NiZn2Ga (P63/mmc) was studied in r²SCAN, where its r2SCAN square-wire resistivity ρ (w = 8 nm, T = 300 K, any SOC correction included) equals 16.0 uOhm cm, its Drude relaxation time at 300 K (r2SCAN, with any spin-orbit correction) equals 14.9 fs, its r2SCAN Ziman electron-phonon resistivity at 77 K, SOC-corrected where applicable equals 1.31 uOhm cm, its plasma frequency (r2SCAN, with any SOC correction) equals 6.47 eV, its temperature coefficient of the phonon-limited resistivity at 300 K (r2SCAN, with any spin-orbit correction) equals 0.358 % per K and its resistivity anisotropy ρ_max/ρ_min equals 2.31.
Al5GaTiSc (P4/mmm, tetragonal) (spin-orbit: if heavy) was studied in r²SCAN, where its r2SCAN square-wire resistivity ρ (w = 8 nm, T = 300 K, any SOC correction included) equals 30.6 uOhm cm.
Within r²SCAN, Pd2Na4O (P4/nmm, tetragonal) (spin-orbit: if heavy) is found to have a r2SCAN square-wire resistivity ρ (w = 8 nm, T = 300 K, any SOC correction included) of 19.3 uOhm cm.
MgSi (P21/m) was studied in r²SCAN, where its r2SCAN square-wire resistivity ρ (w = 8 nm, T = 300 K, any SOC correction included) equals 50.6 uOhm cm, its Drude relaxation time at 300 K (r2SCAN, with any spin-orbit correction) equals 12.8 fs, its r2SCAN Ziman electron-phonon resistivity at 77 K, SOC-corrected where applicable equals 4.95 uOhm cm, its plasma frequency (r2SCAN, with any SOC correction) equals 3.15 eV, its phonon-limited (1/ρ)(dρ/dT) at T = 300 K equals 0.383 % per K and its r2SCAN electrical resistivity anisotropy ratio (max/min, including any SOC correction) equals 2.50.
Within r²SCAN, AlZn2Rh3 (Cmmm, orthorhombic) is found to have a r2SCAN square-wire resistivity ρ (w = 8 nm, T = 300 K, any SOC correction included) of 13.9 uOhm cm, a Drude relaxation time at 300 K (r2SCAN, with any spin-orbit correction) of 30.2 fs, a phonon-limited electrical resistivity at 77 K from the Ziman formula of 0.67 uOhm cm, a plasma frequency (r2SCAN, with any SOC correction) of 6.04 eV, a temperature coefficient of the phonon-limited resistivity at 300 K (r2SCAN, with any spin-orbit correction) of 0.366 % per K and a r2SCAN electrical resistivity anisotropy ratio (max/min, including any SOC correction) of 1.27.
AlTi4SiN2 (Pmmn, orthorhombic) (spin-orbit: if heavy) was studied in r²SCAN, where its r2SCAN square-wire resistivity ρ (w = 8 nm, T = 300 K, any SOC correction included) equals 23.6 uOhm cm.
Sc6VB8N3 (P-3m1) (spin-orbit: if heavy) was studied in r²SCAN, where its r2SCAN square-wire resistivity ρ (w = 8 nm, T = 300 K, any SOC correction included) equals 28.9 uOhm cm.
Mg2BeB3CN (P3m1) (spin-orbit: if heavy) was studied in r²SCAN, where its r2SCAN square-wire resistivity ρ (w = 8 nm, T = 300 K, any SOC correction included) equals 49.0 uOhm cm.
In2PS (P4/mmm, tetragonal) (spin-orbit: if heavy) was studied in r²SCAN, where its r2SCAN square-wire resistivity ρ (w = 8 nm, T = 300 K, any SOC correction included) equals 23.6 uOhm cm.
Within r²SCAN, Sc3Si2B4 (P-62m, hexagonal) (spin-orbit: if heavy) is found to have a r2SCAN square-wire resistivity ρ (w = 8 nm, T = 300 K, any SOC correction included) of 24.8 uOhm cm.
Within r²SCAN, Pd2MoO4 (C2/c) (spin-orbit: if heavy) is found to have a r2SCAN square-wire resistivity ρ (w = 8 nm, T = 300 K, any SOC correction included) of 20.3 uOhm cm.
Within r²SCAN, Ti2SiN (P63/mmc) is found to have a r2SCAN square-wire resistivity ρ (w = 8 nm, T = 300 K, any SOC correction included) of 17.5 uOhm cm, a Drude relaxation time at 300 K (r2SCAN, with any spin-orbit correction) of 15.4 fs, a r2SCAN Ziman electron-phonon resistivity at 77 K, SOC-corrected where applicable of 1.14 uOhm cm, a plasma frequency (r2SCAN, with any SOC correction) of 4.94 eV, a temperature coefficient of the phonon-limited resistivity at 300 K (r2SCAN, with any spin-orbit correction) of 0.434 % per K and a resistivity anisotropy ρ_max/ρ_min of 4.53.
Pd6ZrY (P4/mmm, tetragonal) was studied in r²SCAN, where its r2SCAN square-wire resistivity ρ (w = 8 nm, T = 300 K, any SOC correction included) equals 13.5 uOhm cm, its electron mean free time in the Drude model at 300 K equals 48.9 fs, its r2SCAN Ziman electron-phonon resistivity at 77 K, SOC-corrected where applicable equals 0.96 uOhm cm, its Drude plasma frequency calculated with r2SCAN equals 4.02 eV, its temperature coefficient of the phonon-limited resistivity at 300 K (r2SCAN, with any spin-orbit correction) equals 0.360 % per K and its r2SCAN electrical resistivity anisotropy ratio (max/min, including any SOC correction) equals 1.12.
Within r²SCAN, rock-salt ScSe (Fm-3m, cubic) is found to have a r2SCAN square-wire resistivity ρ (w = 8 nm, T = 300 K, any SOC correction included) of 62.6 uOhm cm, a Drude relaxation time at 300 K (r2SCAN, with any spin-orbit correction) of 2.4 fs, a phonon-limited electrical resistivity at 77 K from the Ziman formula of 11.58 uOhm cm, a plasma frequency (r2SCAN, with any SOC correction) of 6.01 eV, a temperature coefficient of the phonon-limited resistivity at 300 K (r2SCAN, with any spin-orbit correction) of 0.345 % per K and a r2SCAN electrical resistivity anisotropy ratio (max/min, including any SOC correction) of 1.00.
Within r²SCAN, MgAg3 (P4/mmm) (spin-orbit: if heavy) is found to have a r2SCAN square-wire resistivity ρ (w = 8 nm, T = 300 K, any SOC correction included) of 12.6 uOhm cm.
Within r²SCAN, NiGe (P63/mmc) (spin-orbit: if heavy) is found to have a r2SCAN square-wire resistivity ρ (w = 8 nm, T = 300 K, any SOC correction included) of 23.0 uOhm cm.